Calculated properties

KAu₃O₂ (space group P-3m1) was studied in rev-vdW-DF2, where its enthalpy of formation equals -0.27 eV/atom.
Within PBE, NaTlO₂ (space group R-3m) is found to have an enthalpy of formation of -1.04 eV/atom.
NiSe (space group Pca2₁) was studied in r²SCAN, where its enthalpy of formation equals -0.23 eV/atom. In experiments on NiSe (phase not stated), the formation enthalpy is -14.1 kcal/mol (298 K).
Rb₂Pd₃S₄ (space group Fmmm) was studied in HSEsol, where its enthalpy of formation equals -0.91 eV/atom.
NaCdAs (space group P6₃/mmc) was studied in r²SCAN+rVV10, where its enthalpy of formation equals -0.42 eV/atom.
Ba₂Fe₅O₁₀ (space group P1) was studied in r²SCAN+U, where its enthalpy of formation equals -1.96 eV/atom.
Within r²SCAN, Tl₂CuBeF₆ (space group C2/c) is found to have an enthalpy of formation of -2.40 eV/atom.
Within r²SCAN+U, BiMnO3 (space group R3) is found to have an enthalpy of formation of -1.68 eV/atom.
KFeI4 (space group I41/a) was studied in r²SCAN+rVV10, where its enthalpy of formation equals -0.77 eV/atom.
RaCu₂S₂ (space group I4/mmm) was studied in r²SCAN, where its enthalpy of formation equals -1.05 eV/atom.
Fr₅Pb₂F₉ (space group I4/mmm) was studied in r²SCAN, where its enthalpy of formation equals -2.69 eV/atom.
Within vdW-DF-cx, CaSnS₂ (space group R-3m) is found to have an enthalpy of formation of -1.34 eV/atom.
InSnI₃ (space group R3c) was studied in r²SCAN, where its enthalpy of formation equals -0.50 eV/atom.
Within r²SCAN, YRhIn₅ (space group P4/mmm) is found to have an enthalpy of formation of -0.54 eV/atom.
K2WO4 (space group C2/m) was studied in r²SCAN, where its enthalpy of formation equals -2.37 eV/atom. As measured, it has a formation enthalpy of -1510.3 kJ/mol, or -2.2362 eV/atom.
LaTiN₂ (space group Pmmn) was studied in r²SCAN, where its enthalpy of formation equals -1.72 eV/atom.
Within r²SCAN+D4, H₂SiO (space group I-4) is found to have an enthalpy of formation of -1.08 eV/atom.
CeNi₃Cu₂ (space group P6/mmm) was studied in r²SCAN, where its enthalpy of formation equals -0.21 eV/atom.
Ba₂YMoO₆ (space group Immm) was studied in r²SCAN+U, where its enthalpy of formation equals -3.09 eV/atom.
PtI₈ (space group C2/m) was studied in r²SCAN+D4, where its enthalpy of formation equals -0.06 eV/atom.
Mg₂Ni₆BH (space group Fm-3m) was studied in r²SCAN, where its enthalpy of formation equals -0.25 eV/atom.
Y₄Pt₇Al₆ (space group Im-3m) was studied in PBE, where its enthalpy of formation equals -1.13 eV/atom.
Within r²SCAN+D3, MgZn(OH)4 (space group Pm) is found to have an enthalpy of formation of -1.56 eV/atom.
Within r²SCAN+rVV10, KCu₂F₆ (space group Ima2) is found to have an enthalpy of formation of -2.11 eV/atom.